Computed values

When cubic Laves phase Co2Ta is calculated with WC, the magnetic moment per atom is 0.2 Bohr magnetons per atom.

We ran DFT-r2SCAN on Ag6MnNi [I4/mmm] (12 GPa) and found that its magnetic moment per atom is 0.0 Bohr magnetons per atom.

When Ag3CeSb2 [P-3m1] is calculated with rMS-RPBEl, the magnetic moment per atom is 0.2 Bohr magnetons per atom.

We ran rSCAN on TiCrIrZn [F-43m] and found that its magnetic moment per atom is 0.7 Bohr magnetons per atom.

We ran r2SCAN+rVV10 on CoCuTi2 [P4/mmm] (remark: doubtful) and found that its magnetic moment per atom is 0.0 Bohr magnetons per atom.

When Ag2CuFeO8Sb2 [P-4] is calculated with DFT (LDA), the magnetic moment per atom is 0.3 Bohr magnetons per atom.

We ran DFT-r2SCAN on Fe2NiSn3 [Cmmm] and found that its magnetic moment per atom is 0.8 Bohr magnetons per atom.

We ran HISS on S3SeVW [P3m1] (2 GPa) and found that its magnetic moment per atom is 0.2 Bohr magnetons per atom.

When Co4Fe3Si [Cmmm] is calculated with DFT-PBEsol, the magnetic moment per atom is 1.7 Bohr magnetons per atom.

We ran DFT-r2SCAN on AgCu2MnSe4 [Aem2] and found that its magnetic moment per atom is 0.3 Bohr magnetons per atom.

When chromium diboride (CrB2) [Cmmm] (up-up-down-down magnetic structure) is calculated with DFT (LDA), the magnetic moment per atom is 0.0 Bohr magnetons per atom.

When CuAl2-type iron distannide (+4.5% [100]/[001] shear strain) is calculated with WC, the magnetic moment per atom is 0.5 Bohr magnetons per atom.